Simulation summary

Within PBEsol on HSE06 geometries, a Ga_Al-Cu_i pair in α-alumina (space group R-3c) (charge +3, spin 1, about C1 symmetry, nucleus: Al with 6 O at 1.80 to 1.99 Å and 1 Cu at 2.28 Å, 2.28 Å from the atom with the most spin) is found to have a ²⁷Al quadrupolar coupling constant of -1.02 MHz and an atomic spin population (Voronoi partitioning) of -0.004 electrons.

A S_N-V_N pair in w-aluminum nitride (charge +1, spin 1/2, about C1 symmetry, nucleus: Al with 2 N at 1.87 to 1.88 Å and 1 S at 2.27 Å, with the most spin) was studied in PBEsol on HSE06 geometries, where its ²⁷Al quadrupolar coupling constant equals 9.43 MHz and its atomic spin population (Voronoi partitioning) equals 0.200 electrons.